CsSrP (P4/nmm) was studied in an optimally tuned hybrid with spin-orbit coupling, where its calculated band gap equals 2.28 eV.
Within r²SCAN+rVV10, ScInTe3 (Cmc21, no. 36) is found to have a calculated band gap of 0.74 eV.